Simulation summary

| Formula | System | Functional | Remark | Lattice thermal conductivity at 300 K (with only the defect's mass change) [W/(m K)] |
|---|---|---|---|---|
| O1 Zn1 | potassium incorporated on the zinc sublattice, direction-averaged, q = -1, n_def = 1e20 cm⁻³, carrier-phonon scattering not included | r2SCAN + T-matrix and Boltzmann transport | this method missed its lab check on dopants that give free carriers | 46.0 |